Calculated properties

Calculations on CdY2Ag [P4/mmm] ((001) plane strained biaxially by -2.4%) with rSCAN yield a mean density of states in a window of roughly ±0.2 eV centred on EF of 0.705 states/eV per atom and a Fermi-surface average of vF of 4.017 10⁵ m/s. Calculations on W [Cccm] with HSE06 yield a mean density of states in a window of roughly ±0.2 eV centred on EF of 0.730 states/eV per atom. With PBEsol, we obtain for Mo3IrCuAl3 [P3m1] (remark: doubtful: the average over energy may be far from the value at the Fermi level itself, and can even change the other way) a mean density of states in a window of roughly ±0.2 eV centred on EF of 0.544 states/eV per atom. Calculations on TiAgSn [F-43m] (with the lattice vectors of ScAgSn) with PBEsol+SOC yield a mean density of states in a window of roughly ±0.2 eV centred on EF of 1.431 states/eV per atom, a maximum spin magnetic moment on a single atom of 0.622 μ_B and a maximum absolute m_orb over all atomic sites of 0.016 μ_B. Calculations on ordered Ta0.5Nb0.5As0.25P0.75 [Pmm2] with r2SCAN+D3(BJ)-ATM+SOC yield a mean density of states in a window of roughly ±0.2 eV centred on EF of 0.099 states/eV per atom. Calculations on GaB4N4P [R3m] with AM05 yield a mean density of states in a window of roughly ±0.2 eV centred on EF of 0.037 states/eV per atom. With r2SCAN, we obtain for Ti2Cr [Cmcm] (under an applied pressure of 8 GPa) a mean density of states in a window of roughly ±0.2 eV centred on EF of 1.261 states/eV per atom. With PBEsol, we obtain for TaFeRh2 [P4/mmm] (on the lattice of TaRuRh2) a mean density of states in a window of roughly ±0.2 eV centred on EF of 0.930 states/eV per atom, a Fermi-surface average of vF of 3.430 10⁵ m/s, an electron spin polarization in an energy window around EF of -3.32 % and a maximum spin magnetic moment on a single atom of 2.010 μ_B. Calculations on MnFeSi8 [Cmmm] with BEEF-vdW yield a mean density of states in a window of roughly ±0.2 eV centred on EF of 0.447 states/eV per atom and an electron spin polarization in an energy window around EF of -13.77 %. With r2SCAN, we obtain for NbW5Mo2 [I4/mmm] a mean density of states in a window of roughly ±0.2 eV centred on EF of 0.453 states/eV per atom. With r2SCAN+rVV10, we obtain for LaCo2GeP [I4mm] a mean density of states in a window of roughly ±0.2 eV centred on EF of 0.505 states/eV per atom, an electron spin polarization in an energy window around EF of -2.87 % and a maximum spin magnetic moment on a single atom of 0.903 μ_B. With WC, we obtain for YZn3Cu2 [Cmmm] a mean density of states in a window of roughly ±0.2 eV centred on EF of 0.486 states/eV per atom.